Compound & System & Functional & Remark & Result \\
\hline
InGaZnO₄ in a low-density amorphous state at 5.24 g/cm³ & In atom (bonded to 5 O at 2.03 to 2.29 Å), pristine structure from quench run 7 & DFT (r2SCAN) & such values missed their lab check, which had only other elements; a learned potential made the glass & ¹¹⁵In NMR quadrupolar coupling parameter C_Q -132 MHz; η (EFG) 0.38 \\
amorphous In-Ga-Zn-O (In:Ga:Zn = 3:1:2) & In atom (bonded to 6 O; 2.52 Å from the defect) at an O vacancy holding one H (charge +1; as H on metal; the missing O was bonded to 3 In; nearest metals In at 2.0 Å, In at 2.3 Å, In at 2.5 Å, Zn at 3.6 Å and In at 3.7 Å) & LAK on r2SCAN geometries & such values missed their lab check, which had only other elements; a learned potential made the glass & ¹¹⁵In NMR quadrupolar coupling parameter C_Q -245 MHz \\
amorphous In-Ga-Zn-O (In:Ga:Zn = 2:1:2) & In atom (bonded to 5 O; to 6 O without the defect; 3.61 Å from the defect) at an O vacancy (charge +2; the missing O was bonded to 2 In and 2 Zn; nearest metals Zn at 1.8 Å, In at 2.3 Å, Zn at 2.9 Å, In at 2.9 Å and Zn at 3.2 Å) & HSE06 on r2SCAN geometries & such values missed their lab check, which had only other elements; a learned potential made the glass & ¹¹⁵In NMR quadrupolar coupling parameter C_Q -249 MHz \\
amorphous In-Ga-Zn-O (In:Ga:Zn = 2:1:1) & In atom (bonded to 5 O at 2.05 to 2.15 Å), pristine structure from quench run 5 & LAK on r2SCAN geometries & such values missed their lab check, which had only other elements; a learned potential made the glass & ¹¹⁵In NMR quadrupolar coupling parameter C_Q 168 MHz \\
amorphous In-Ga-Zn-O (In:Ga:Zn = 5:1:3) & In atom (bonded to 6 O; to 5 O without the defect; 2.80 Å from the defect) at interstitial H (charge +1; as a hydroxyl; nearest metals Zn at 2.2 Å, Ga at 2.4 Å, In at 2.5 Å, In at 2.8 Å and In at 2.9 Å) & LAK on r2SCAN geometries & such values missed their lab check, which had only other elements; a learned potential made the glass; the sign means little, as η is near 1 & ¹¹⁵In NMR quadrupolar coupling parameter C_Q 328 MHz \\
amorphous oxide of In and Ga in the atomic ratio 3:1 & In atom (bonded to 5 O; 2.80 Å from the defect) at an O vacancy (charge +2; the missing O was bonded to 2 In and 1 Ga; nearest metals In at 2.1 Å, Ga at 2.4 Å, In at 2.8 Å, In at 3.1 Å and In at 3.5 Å) & DFT (r2SCAN) & such values missed their lab check, which had only other elements; a learned potential made the glass; includes a lasting rearrangement of the glass & ¹¹⁵In NMR quadrupolar coupling parameter C_Q -339 MHz; η (EFG) 0.43 \\
amorphous In-Ga-Zn-O (In:Ga:Zn = 3:1:1) & In atom (bonded to 5 O at 2.12 to 2.26 Å), pristine structure from quench run 3 & r2SCAN with semicore states & such values missed their lab check, which had only other elements; a learned potential made the glass & ¹¹⁵In NMR quadrupolar coupling parameter C_Q 179 MHz \\
amorphous In-Ga-Zn-O (In:Ga:Zn = 4:1:1) & In atom (bonded to 6 O; 3.78 Å from the defect) (the higher in coupling of 2 such) at an O vacancy holding two H (charge +2; as one H on metal and a hydroxyl; the missing O was bonded to 2 In, 1 Ga and 1 Zn; nearest metals In at 1.6 Å, Ga at 2.4 Å, In at 2.5 Å, Zn at 2.8 Å and In at 3.7 Å) & HSE06 on r2SCAN geometries & such values missed their lab check, which had only other elements; a learned potential made the glass & ¹¹⁵In NMR quadrupolar coupling parameter C_Q 369 MHz \\